Calculated properties

Compound; System; Method; Remark; Result
bare Ir(111); "band of the symmetric Ir-Si stretch of SiH2 bonded to three Ir (mixed with the rock of SiH2 bonded to three Ir; bend of IrH bonded to 9 Ir and Si; one mode per cell) at the reacting site before the step SiH3* → SiH2* + H* (earlier: SiH4 dissociates at its bond to H), 1.0 nm² cell"; rev-vdW-DF2; "such values missed their lab check in r2SCAN+rVV10; one H had left the Si atom beforehand, which the equation doesn't show"; harmonic vibrational wavenumber ν̃ 317 cm⁻¹
grain boundary diffusion of Ga along the Σ5 (210)[001] symmetric tilt grain boundary in fcc Rh; -; r²SCAN; this method missed its lab check; "energy of Ga in the substitutional position above its ground-state configuration there 0.00 eV; relative energy of the substitutional Ga–vacancy pair on Rh sites, referenced to the most stable Ga state there 1.16 eV; Ga interstitial(cy) energy relative to the Ga ground-state configuration there 0.62 eV"